Computed values

crystal; space group; functional; average distance from the Se site to its 2 nearest neighbors [angstrom]
hafnium zirconium selenide HfZrSe4; P21/m, monoclinic; DFT-PBE; 2.729